When Ba2Cd2As3 in C2/m is calculated with r2SCAN+rVV10, the heat of formation is -1.0 eV per atom.
When NaAsSeS in Cc is calculated with r2SCAN, the ε_∞ (r2SCAN) is 6.79.
We ran r2SCAN on the Zr-Cu-Zn compound Zr₃Cu₄Zn in Im3̄m (remark: the magnetic order is undecided) and found that its net magnetic moment μ is 0.1 Bohr magnetons per atom.
When the barium platinum selenide Ba₄PtSe₃ in R3̄m is calculated with r2SCAN+rVV10, the ε(0) is 13.